Task: estimate the r²SCAN-D4/SMD//B3LYP-D4 result for the aqueous cleavage of the Si-N bond of Si(NH2)2(OH)-NHSiH3 (a cluster model of silicon nitride) by HF (4 further explicit waters, etchant at 1 mol/L, associative path) (remark: this method missed its lab check; probably overstates the barrier, as another protonated group would leave first; ωB97M-V's Si-N barriers are far below those from measured etch rates).
Answer: activation free energy at 25 °C (largest rise from the reactants or any earlier minimum) 45.4 kJ/mol and log10 of the per-bond transition state theory rate in s⁻¹ at 25 °C in 1 M etchant 4.8

Q: What does r²SCAN-D4/SMD//B3LYP-D4 give for HF-induced Si–Si bond breaking in the water-solvated silicon model cluster SiH₃-SiH₃ (4 further explicit waters, etchant at 1 mol/L, associative path) (remark: this method missed its lab check; a structure keeps a stray imaginary mode)?
A: The activation free energy at 25 °C (largest rise from the reactants or any earlier minimum) is 97.7 kJ/mol and the log10 of the per-bond transition state theory rate in s⁻¹ at 25 °C in 1 M etchant is -4.3.

Task: estimate the PBE0-D3(BJ)/SMD//B3LYP-D4 result for Al–N bond cleavage in AlF₂(H₂O)-NHAl(OH)₂(H₂O) (a cluster model of AlN) by HF₂⁻ in aqueous solution (3 further explicit waters, etchant at 1 mol/L, a path on which the metal first binds the new group) (remark: this method missed its lab check; the metal has fewer neighbors than in many solids, so may react far more easily than its film; the metal may hold too few waters; ωB97M-V's barriers on metals are below measured ones; forms with a further bridge, which can be much lower, were left out).
Answer: activation free energy at 25 °C (largest rise from the reactants or any earlier minimum) 35.4 kJ/mol and log10 of the per-bond transition state theory rate in s⁻¹ at 25 °C in 1 M etchant 6.6

Q: What does ωB97M-V/SMD//B3LYP-D4 give for the NH₃-assisted Si-Ge hydrolysis step in aqueous etching of SiGe (modeled by the SiH(GeH₃)₂-GeH₃ cluster) (3 further explicit waters, etchant at 1 mol/L, direct path with no adduct) (remark: this method missed its lab check; ωB97M-V's barriers for Ge and SiGe are far above those from measured etch rates)?
A: The activation free energy at 25 °C (largest rise from the reactants or any earlier minimum) is 79.9 kJ/mol, the log10 of the per-bond transition state theory rate in s⁻¹ at 25 °C in 1 M etchant is -1.2 and the log10 of the bimolecular Eyring rate constant per bond (L mol⁻¹ s⁻¹, 25 °C, dilute limit) is -1.2.

Q: What does PBE0-D3(BJ)/SMD//B3LYP-D4 give for low-k OSG hydrolysis in water with H₃PO₄ assisting (cluster Si(CH₃)F₂-OSiH₃, Si-O bond broken) (3 further explicit waters, etchant at 1 mol/L, associative path) (remark: this method missed its lab check)?
A: The activation free energy at 25 °C (largest rise from the reactants or any earlier minimum) is 59.1 kJ/mol and the log10 of the per-bond transition state theory rate in s⁻¹ at 25 °C in 1 M etchant is 2.4.

Q: What does PBE0-D3(BJ)/SMD//B3LYP-D4 give for the aqueous cleavage of the Si-O bond of SiF3-OSiH3 (a cluster model of SiO2) by H3PO4 (1 further explicit water, etchant at 1 mol/L, a second alternative to the lowest path found, associative path) (remark: this method missed its lab check)?
A: The activation free energy at 25 °C (largest rise from the reactants or any earlier minimum) is 60.6 kJ/mol.

Q: What does DLPNO-CCSD(T)/CBS//B3LYP-D4 plus ωB97M-V/SMD solvation give for the aqueous cleavage of the Si-O bond of Si(OH)3-OH by H3PO4 (no further explicit waters, etchant at 1 mol/L, an alternative to the lowest path found, associative path) (remark: this method missed its lab check)?
A: The activation free energy at 25 °C (largest rise from the reactants or any earlier minimum) is 65.4 kJ/mol.

Q: What does ωB97M-V/C-PCM//B3LYP-D4 give for Si-H bond breaking of Si(CH₃)₃-H, modeling H-rich SiC or SiCO, by HF₂⁻ in aqueous medium (3 further explicit waters, etchant at 1 mol/L, direct path with no adduct) (remark: this method missed its lab check)?
A: The activation free energy at 25 °C (largest rise from the reactants or any earlier minimum) is 102.4 kJ/mol and the log10 of the per-bond transition state theory rate in s⁻¹ at 25 °C in 1 M etchant is -5.1.

Q: What does ωB97M-V/SMD//B3LYP-D4 give for the aqueous cleavage of the Ti-O bond of TiF3-OSi(OH)3 (a cluster model of a silicate of Ti) by F⁻ (3 further explicit waters, etchant at 1 mol/L, a path on which the metal first binds the new group) (remark: this method missed its lab check; the metal has fewer neighbors than in many solids, so may react far more easily than its film; the metal may hold too few waters; ωB97M-V's barriers on metals are below measured ones; forms with a further bridge, which can be much lower, were left out)?
A: The activation free energy at 25 °C (largest rise from the reactants or any earlier minimum) is 38.4 kJ/mol and the log10 of the per-bond transition state theory rate in s⁻¹ at 25 °C in 1 M etchant is 6.1.

Task: estimate the PBE0-D3(BJ)/SMD//B3LYP-D4 result for the aqueous cleavage of the Ta-O bond of TaO(OH)2-OTaO(OH)2 (a cluster model of Ta2O5) by H2O2 (keeping its O-O bond) (3 further explicit waters, etchant at 1 mol/L, a path on which the metal first binds the new group) (remark: this method missed its lab check; the metal has fewer neighbors than in many solids, so may react far more easily than its film; the metal may hold too few waters; ωB97M-V's barriers on metals are below measured ones; forms with a further bridge, which can be much lower, were left out).
Answer: ΔG‡ at 25 °C (maximum rise in G from the reactants or any prior on- or off-path minimum) 69.3 kJ/mol and log10 of the per-bond transition state theory rate in s⁻¹ at 25 °C in 1 M etchant 0.6

Q: What does DLPNO-CCSD(T)/CBS//B3LYP-D4 plus ωB97M-V/SMD solvation give for Si–O bond cleavage in Si(OH)₂F-OSi(OH)₃ (a cluster model of SiO₂) by F⁻ in aqueous solution (no further explicit waters, etchant at 1 mol/L, associative path) (remark: this method missed its lab check; with so few waters the barrier may be far off)?
A: The activation free energy at 25 °C (largest rise from the reactants or any earlier minimum) is 66.1 kJ/mol and the log10 of the per-bond transition state theory rate in s⁻¹ at 25 °C in 1 M etchant is 1.2.

Q: What does PBE0-D3(BJ)/SMD//B3LYP-D4 give for Ge–O bond cleavage in Ge(OH)₃-OGe(OH)₃ (a cluster model of GeO₂) by F⁻ in aqueous solution (4 further explicit waters, etchant at 1 mol/L, an alternative to the lowest path found, associative path) (remark: this method missed its lab check)?
A: The activation free energy at 25 °C (largest rise from the reactants or any earlier minimum) is 61.9 kJ/mol.

Q: What does PBE0-D3(BJ)/SMD//B3LYP-D4 give for the Sc(OH)₂(H₂O)-OSi(OH)₃ + OH⁻ reaction in water (Sc–O bond breaking, Sc silicate cluster model) (3 further explicit waters, etchant at 1 mol/L, hydrolysis) (remark: this method missed its lab check; the metal has fewer neighbors than in many solids, so may react far more easily than its film; the metal may hold too few waters; ωB97M-V's barriers on metals are below measured ones; forms with a further bridge, which can be much lower, were left out)?
A: The activation free energy at 25 °C (largest rise from the reactants or any earlier minimum) is 41.0 kJ/mol and the log10 of the per-bond transition state theory rate in s⁻¹ at 25 °C in 1 M etchant is 5.6.

Task: estimate the LC-ωPBE-D3(BJ)/SMD//B3LYP-D4 result for the aqueous GeH₂(OH)-SeGeH₃ + HF reaction (Ge–Se cleavage, GeSe cluster model) (3 further explicit waters, etchant at 1 mol/L, associative path) (remark: this method missed its lab check).
Answer: activation free energy at 25 °C (largest rise from the reactants or any earlier minimum) 66.4 kJ/mol and log10 of the per-bond transition state theory rate in s⁻¹ at 25 °C in 1 M etchant 1.2

Task: estimate the ωB97M-V/C-PCM//B3LYP-D4 result for Ge–Si bond cleavage in Ge(SiH₃)₂(OH)-SiH₃ (a cluster model of SiGe) by NH₂O⁻ in aqueous solution (3 further explicit waters, etchant at 1 mol/L, associative path) (remark: this method missed its lab check; ωB97M-V's barriers for Ge and SiGe are far above those from measured etch rates).
Answer: activation free energy at 25 °C (largest rise from the reactants or any earlier minimum) 80.9 kJ/mol and log10 of the per-bond transition state theory rate in s⁻¹ at 25 °C in 1 M etchant -1.4

Task: estimate the ωB97M-V/SMD//B3LYP-D4 result for Zn-O bond cleavage in Zn(OH)(H₂O)₂-OZn(OH)(H₂O)₂ (a cluster model for In, Ga, Zn or Sn oxides such as IGZO or ITO) by aqueous HBr (3 further explicit waters, etchant at 1 mol/L, its parts already together, a path on which the metal first binds the new group) (remark: this method missed its lab check; the metal has fewer neighbors than in many solids, so may react far more easily than its film; the metal may hold too few waters; ωB97M-V's barriers on metals are below measured ones; forms with a further bridge, which can be much lower, were left out).
Answer: activation free energy at 25 °C (largest rise from the reactants or any earlier minimum) 44.9 kJ/mol and base-10 logarithm of the per-bond Eyring rate in s⁻¹ at 25 °C and a pre-associated etchant concentration of 1 mol L⁻¹ 4.9

Q: What does ωB97M-V/SMD//B3LYP-D4 give for the Si-O acid hydrolysis step in wet etching of Al silicate with aqueous H₃O⁺ (cluster model Si(OH)₃-OAl(OH)₂(H₂O)) (3 further explicit waters, etchant at 1 mol/L, associative path) (remark: this method missed its lab check; the metal has fewer neighbors than in many solids, so may react far more easily than its film; the metal may hold too few waters; forms with a further bridge, which can be much lower, were left out)?
A: The activation free energy at 25 °C (largest rise from the reactants or any earlier minimum) is 72.8 kJ/mol and the log10 of the per-bond transition state theory rate in s⁻¹ at 25 °C in 1 M etchant is 0.0.

Task: estimate the PBE0-D3(BJ)/SMD//B3LYP-D4 result for F⁻-mediated scission, with NH₄⁺ present, of the Ge-Ge σ bond in GeH(GeH₃)(OH)-GeH₃ in water (cluster model of germanium) (3 further explicit waters, etchant at 1 mol/L, its parts already together, an alternative to the lowest path found, direct path with no adduct) (remark: this method missed its lab check; ωB97M-V's barriers for Ge and SiGe are far above those from measured etch rates).
Answer: activation free energy at 25 °C (largest rise from the reactants or any earlier minimum) 124.8 kJ/mol

Task: estimate the DLPNO-CCSD(T)/CBS//B3LYP-D4 plus ωB97M-V/SMD solvation result for Si-Si scission by OH⁻(aq) (Si model cluster: SiH₂(SiH₃)-SiH₃) (no further explicit waters, etchant at 1 mol/L, associative path) (remark: this method missed its lab check; with so few waters the barrier may be far off).
Answer: activation free energy at 25 °C (largest rise from the reactants or any earlier minimum) 31.6 kJ/mol and log10 of the per-bond transition state theory rate in s⁻¹ at 25 °C in 1 M etchant 7.3

Q: What does PBE0-D3(BJ)/SMD//B3LYP-D4 give for Zr–N bond breaking by HF(aq) aided by H₃O⁺(aq) at an oxidized zirconium nitride surface (cluster model: ZrF₃-NHZr(OH)₃) (3 further explicit waters, etchant at 1 mol/L, its parts already together, a path on which the metal first binds the new group) (remark: this method missed its lab check; the metal has fewer neighbors than in many solids, so may react far more easily than its film; the metal may hold too few waters; ωB97M-V's barriers on metals are below measured ones; forms with a further bridge, which can be much lower, were left out)?
A: The activation free energy at 25 °C (largest rise from the reactants or any earlier minimum) is 53.6 kJ/mol and the base-10 logarithm of the per-bond Eyring rate in s⁻¹ at 25 °C and a pre-associated etchant concentration of 1 mol L⁻¹ is 3.4.

Q: What does PBE0-D3(BJ)/SMD//B3LYP-D4 give for Si-Si scission by OH⁻(aq) (Si model cluster: SiF₃-SiH₂OH) (3 further explicit waters, etchant at 1 mol/L, associative path) (remark: this method missed its lab check)?
A: The activation free energy at 25 °C (largest rise from the reactants or any earlier minimum) is 103.6 kJ/mol and the log10 of the per-bond transition state theory rate in s⁻¹ at 25 °C in 1 M etchant is -5.4.

Q: What does r²SCAN-D4/SMD//B3LYP-D4 give for Si-C scission of SiF₃-CH₂OH by OH⁻ in water, modelling a low-k film before or after plasma exposure (3 further explicit waters, etchant at 1 mol/L, associative path) (remark: this method missed its lab check)?
A: The activation free energy at 25 °C (largest rise from the reactants or any earlier minimum) is 125.0 kJ/mol and the log10 of the per-bond transition state theory rate in s⁻¹ at 25 °C in 1 M etchant is -9.1.

Task: estimate the DLPNO-CCSD(T)/CBS//B3LYP-D4 plus ωB97M-V/SMD solvation result for Si-C bond cleavage of the SiF₃-C₂H₅ cluster by F⁻ in aqueous solution (pristine or plasma-exposed low-k film model) (3 further explicit waters, etchant at 1 mol/L, an alternative to the lowest path found, associative path) (remark: this method missed its lab check).
Answer: activation free energy at 25 °C (largest rise from the reactants or any earlier minimum) 150.1 kJ/mol

Q: What does LC-ωPBE-D3(BJ)/SMD//B3LYP-D4 give for the aqueous Al(OH)₂(H₂O)-SbH₂ + H₃PO₄ reaction (Al–Sb cleavage, AlSb cluster model) (3 further explicit waters, etchant at 1 mol/L, a path on which the metal first binds the new group) (remark: this method missed its lab check; the metal has fewer neighbors than in many solids, so may react far more easily than its film; the metal may hold too few waters; ωB97M-V's barriers on metals are below measured ones)?
A: The activation free energy at 25 °C (largest rise from the reactants or any earlier minimum) is 35.5 kJ/mol and the log10 of the per-bond transition state theory rate in s⁻¹ at 25 °C in 1 M etchant is 6.6.